Computed values

Calculations on the band of the bend of SiH bonded to three Si (2 modes per cell) at the reacting site before the step Si-H* + AlMe3 → Si-AlMe2* + CH4 on H-terminated Si(100)-(2×1) (one H per dimer atom) (1.2 nm² surface cell) with r2SCAN+rVV10 (remark: not checked against measurements) yield an absolute IR intensity A per cell (E-field perpendicular to the surface) of 0.2 km/mol.
Calculations on the band of the Si-I stretch of I bonded to Si (mixed with the skeletal bend at SiH2 bonded to I and O; one mode per cell) at the reacting site before the step O-SiH2I* + H2O → O-SiH2(OH)* + HI (earlier: SiH2I2 binds at O-H and loses I as HI) on α-cristobalite SiO2(101) with 4.9 single silanols per nm² (1.6 nm² cell) with r2SCAN+rVV10 (remark: not checked against measurements; less sure, as it couples to atoms that were held) yield an absolute IR intensity A per cell (E-field perpendicular to the surface) of 3.8 km/mol.
With GGA-PBEsol, we obtain for the band of the symmetric C-H stretch of CH3 bonded to C (one mode per cell) at the reacting site after the step EtSH → SEt* + H* (EtSH dissociates at a bond to H) on bare Co(0001) (0.8 nm² cell) (remark: not checked against measurements; the product may have lower forms) an absolute IR intensity A per cell (E-field perpendicular to the surface) of 4.2 km/mol.
With GGA-PBEsol, we obtain for the band of the bend of OH bonded to two Al (the 6th highest in wavenumber of 7 such; 3 modes per cell) at the reacting site before the step O-H* + (O)2MoF4* → (O)3MoF3* + HF (earlier: MoF6 binds at O-H and loses F as HF, then the grafted group loses F as HF to another O-H) on hydroxylated α-Al₂O₃(0001) slab bearing 15.3 bridging OH per square nanometer of surface (1.4 nm² surface cell) (remark: not checked against measurements; less sure, as it couples to atoms that were held) an absolute IR intensity A per cell (E-field perpendicular to the surface) of 26 km/mol.